Computed values

formula; case; functional; remark; isotropic ¹³C hyperfine coupling constant [MHz]; dipolar ¹³C hyperfine coupling constant T (A∥ = a_iso + 2T) [MHz]
4H-SiC; (C_i + O_i) complex, 4H polytype, charge +1, spin 1/2, about Cs symmetry, nucleus: C with 4 Si at 1.79 to 1.91 Å, 2.85 Å from the atom with the most spin, mean of 2 alike; r²SCAN on HSE06 geometries; in a test radical the isotropic part was over 25% off the all-electron value; 26.2; 3.36